Simulation summary

W-substitutional Os in freestanding ML 2H-WSe2 was studied in dielectric-dependent range-separated hybrid r2SCAN (remark: such values missed their lab check), where its transition level above valence band (0/-1) equals 2.22 eV, its transition level below conduction band (0/-1) equals 0.36 eV and its transition level relative to the vacuum level (0/-1) equals -3.55 eV.
A Se_O center in anatase titanium dioxide was studied in r2SCAN with HSE06 band edges (remark: the host's gap is unsure), where its transition level above valence band (+2/0) equals 2.41 eV and its transition level below conduction band (+2/0) equals 1.22 eV.
A Cu_i center in tetragonal barium titanate was studied in r2SCAN with HSE06 band edges (remark: the perfect host is probably unstable at 0 K; a lower state may be missing; less sure for a partly filled d or f shell; the host's gap is unsure), where its transition level above valence band (+3/+2) equals 1.25 eV, its transition level below conduction band (+3/+2) equals 2.05 eV, its transition level above valence band (+2/+1) equals 2.63 eV and its transition level below conduction band (+2/+1) equals 0.68 eV.
Within DD-RSH-CAM, a H_i center in silicon (remark: this method missed its lab check) is found to have a transition level above valence band (+1/-1) of 0.76 eV and a transition level below conduction band (+1/-1) of 0.33 eV.
Within r2SCAN with HSE06 band edges, a B_i center in tetragonal zirconia (remark: a lower state may be missing; the host's gap may be too narrow) is found to have a transition level above valence band (+3/-1) of 4.83 eV and a transition level below conduction band (+3/-1) of 0.88 eV.
Interstitial Au in monoclinic HfO2 in P21/c (in its lowest form at each charge) was studied in DFT-r2SCAN (remark: a doubtful state; not checked against measurements), where its transition level above valence band (+1/-1) equals 2.95 eV, its pressure coefficient of the transition level's height above the valence band (+1/-1) equals 6 meV/GPa and its pressure coefficient of the transition level's depth below the conduction band (+1/-1) equals -1 meV/GPa.
Within DD-RSH-CAM, a W_i center in sinoite (disilicon dinitride oxide) (remark: a lower state may be missing; spin-orbit coupling matters here, and is left out; less sure for a partly filled d or f shell; the host's gap may be too wide; this method missed its lab check) is found to have a transition level above valence band (+3/+2) of 2.40 eV, a transition level below conduction band (+3/+2) of 5.71 eV, a transition level above valence band (+2/+1) of 4.25 eV, a transition level below conduction band (+2/+1) of 3.86 eV, a transition level above valence band (+1/0) of 4.54 eV and a transition level below conduction band (+1/0) of 3.57 eV.
Within DFT-HSE06, Mo-substitutional Sn in freestanding ML 2H-MoS2 (remark: such values missed their lab check) is found to have a transition level above valence band (-1/-2) of 2.10 eV, a transition level below conduction band (-1/-2) of 0.13 eV and a transition level relative to the vacuum level (-1/-2) of -4.28 eV.
Within DFT-HSE06, a Cu_Hf center in ordered Hf0.5Zr0.5O2 in #7 (total spin moment of 3 μB in the +2 charge state and 4 μB in the +1 charge state, with a metastable structure in the +2 charge state) (remark: the same atoms are lower as another defect; may be a broken-symmetry spin state; one charge is never the lowest (negative U); the spin is unsure; the host itself traps this carrier about as well) is found to have a transition level above valence band (+2/+1) of 0.37 eV and a transition level below conduction band (+2/+1) of 5.25 eV.
Within rev-vdW-DF2, W vacancy (V_W) in an unsupported 2H-WS2 monolayer (remark: such values missed their lab check) is found to have a transition level above valence band (-1/-2) of 2.08 eV, a transition level below conduction band (-1/-2) of -0.22 eV and a transition level relative to the vacuum level (-1/-2) of -3.85 eV.
Within DFT-HSE06, Mg on Si's site in 4H-SiC in P63mc (on the quasi-cubic site of Si, net spin 1 μB at charge -1 and 0 μB at charge -2) is found to have a transition level above valence band (-1/-2) of 1.15 eV and a transition level below conduction band (-1/-2) of 1.99 eV.
Within DD-r2SCAN, a vacancy of N in beta-Si3N4 in P63/m (on the N site with 3 Si neighbours at a mean 1.74 Å, net spin 1 μB at charge 0 and 0 μB at charge -1, in a metastable form at charge 0) is found to have a transition level above valence band (0/-1) of 3.67 eV and a transition level below conduction band (0/-1) of 3.28 eV.
Interstitial Zn in ferroelectric LiNbO3 in R3c was studied in DD-RSH-CAM (remark: a lower state may be missing; the guest may have taken a host atom's site; this method missed its lab check), where its transition level above valence band (+2/+1) equals 5.25 eV and its transition level below conduction band (+2/+1) equals 1.04 eV.
S on O's site in alpha-quartz SiO2 in P3221 was studied in r2SCAN with HSE06 band edges (remark: a charge may not be stable; the carriers may be the host's own; the host's gap may be too narrow; the carriers probably lie mostly on the host's atoms), where its transition level above valence band (0/-2) equals 7.68 eV and its transition level below conduction band (0/-2) equals 0.12 eV.
Within DD-r2SCAN, a W_Ga center in gallium nitride (most stable configuration of each charge state) (remark: not checked against measurements) is found to have a transition level above valence band (+3/+2) of 1.59 eV, a pressure coefficient of the transition level's height above the valence band (+3/+2) of -14 meV/GPa and a pressure coefficient of the transition level's depth below the conduction band (+3/+2) of 52 meV/GPa.
Within DFT-HSE06, a C_i center in CuAu-ordered Ga0.5Al0.5As (ordered alloy) (remark: a lower state may be missing; this method missed its lab check) is found to have a transition level above valence band (+1/0) of 0.43 eV and a transition level below conduction band (+1/0) of 1.42 eV.
A Bi_Ga center in β-gallium oxide (4i Wyckoff site, 6 O neighbours, mean distance 2.00 Å) was studied in G0W0 from r2SCAN + r2SCAN relaxation energies (remark: spin-orbit coupling matters here, and is left out; the host's gap may be too narrow; not converged with the cell's size; not checked against measurements), where its transition level above valence band (+2/+1) equals 2.06 eV and its transition level above valence band (+1/0) equals 2.26 eV.
Within DFT-HSE06, a Re_Sc center in ordered Sc0.125Al0.875N in #8 (ordered alloy) (remark: spin-orbit coupling matters here, and is left out; less sure for a partly filled d or f shell; the host's gap may be too narrow) is found to have a transition level above valence band (+3/+2) of 0.94 eV, a transition level below conduction band (+3/+2) of 4.44 eV, a transition level above valence band (+2/+1) of 2.60 eV, a transition level below conduction band (+2/+1) of 2.77 eV, a transition level above valence band (+1/0) of 3.45 eV and a transition level below conduction band (+1/0) of 1.92 eV.
A Cl_Se center in GeAsSe in #52 was studied in G0W0 from r2SCAN + r2SCAN+rVV10 relaxation energies (remark: a charge may not be stable; not converged with the cell's size; not checked against measurements), where its transition level above valence band (+1/0) equals 1.60 eV and its transition level above valence band (0/-1) equals 1.65 eV.
Within r2SCAN with HSE06 band edges, a Si_F center in rhombohedral yttrium oxyfluoride (remark: the host's gap may be too narrow) is found to have a transition level above valence band (0/-1) of 5.06 eV and a transition level below conduction band (0/-1) of 1.58 eV.
Within r2SCAN+rVV10 with HSE06 band edges + a hydrogenic model with r2SCAN's band mass, a B_i center in ordered In0.75Al0.25As in #215 (ordered alloy) (remark: a lower state may be missing; spin-orbit coupling matters here, and is left out) is found to have a transition level above valence band (+1/0) of 1.03 eV and a transition level below conduction band (+1/0) of 0.00 eV.
A Ni_i center in ordered In0.125Al0.875N in #8 (ordered alloy) was studied in DD-RSH-CAM (remark: a lower state may be missing; less sure for a partly filled d or f shell; this method missed its lab check), where its transition level above valence band (+2/+1) equals 3.26 eV, its transition level below conduction band (+2/+1) equals 1.97 eV, its transition level above valence band (+1/0) equals 4.91 eV and its transition level below conduction band (+1/0) equals 0.32 eV.
N_O in amorphous In-Ga-Zn-O (In:Ga:Zn = 2:1:3) (oxygen position formerly bound to one gallium (1.87 Å) and three zinc atoms (1.97, 2.02, 2.20 Å)) was studied in DFT-r2SCAN (remark: a learned potential made the glass; not checked against measurements, and a related check on crystals missed; one site in one model), where its transition level above valence band (+1/-1) equals 0.56 eV.
Within DFT-HSE06, C on S's site in free-standing monolayer SnS (puckered) (remark: a charge is only barely stable; such values missed their lab check) is found to have a transition level above valence band (0/-1) of 1.51 eV, a transition level below conduction band (0/-1) of 0.73 eV and a transition level relative to the vacuum level (0/-1) of -3.71 eV.
Within HSE06 + a hydrogenic model with r2SCAN's band mass, a Zn_i center in wurtzite cadmium selenide in #186 (remark: a lower state may be missing; the guest may have taken a host atom's site; spin-orbit coupling matters here, and is left out; this method missed its lab check) is found to have a transition level above valence band (+2/+1) of 1.52 eV and a transition level below conduction band (+2/+1) of 0.07 eV.
A V_Ga center in IGZO in #10 (cation-ordered structure, total magnetic moment 1 μB for q = -2 and 0 μB for q = -3) was studied in HISS (remark: one charge is never the lowest (negative U); the same atoms are lower as another defect; this method missed its lab check), where its transition level above valence band (-2/-3) equals 2.21 eV and its transition level below conduction band (-2/-3) equals 1.84 eV.